First-principles data

AsB2Sb [Cm], +3% uniaxial strain along [100] by PET-OMAD-S (machine-learned potential) → atomic volume 15.9 Å^3/atom
C2H10N2O5 [P21212], at 8 GPa by HSE06+D3(BJ) → electron effective mass m* 1.43 m_0